compound, space group, case, functional, remark, result
V3W(001), "Cmcm, orthorhombic", 8.5 Å film, DFT (PBEsol), doubtful, density of states within about 0.2 eV of the Fermi level 1.349 states/eV per atom
AuGa2La3(110), "P4/mmm, tetragonal", 10.6 Å film, WC, -, density of states within about 0.2 eV of the Fermi level 0.934 states/eV per atom
CuGaY4Zn2(11-20), "R-3m, rhombohedral", 7.4 Å film, DFT (LDA), -, density of states within about 0.2 eV of the Fermi level 0.908 states/eV per atom
CaIn2LaRh4, "P-6m2, hexagonal", -, BEEF-vdW, -, density of states within about 0.2 eV of the Fermi level 0.555 states/eV per atom
Co2Ni3Pd2(010), "Imm2, orthorhombic", 8.8 Å film, SOGGA, -, density of states within about 0.2 eV of the Fermi level 1.378 states/eV per atom; spin polarisation near the Fermi level -76.24 %; largest spin moment on one atom 2.004 μB
PtB, -, "(11-20) film, about 9 Å thick", DFT (PBEsol), -, density of states within about 0.2 eV of the Fermi level 0.271 states/eV per atom
NiV, -, "slab cut parallel to the (110) plane, about 9 Å thick ({100} on the underlying cubic axes), with Pt for the outermost Ni", DFT (PBEsol), -, density of states within about 0.2 eV of the Fermi level 1.206 states/eV per atom
LaRhSb2, -, "(100) film, about 13 Å thick (on the ordered crystal's own axes), with Lu for the outermost La", DFT (r2SCAN), -, density of states within about 0.2 eV of the Fermi level 0.668 states/eV per atom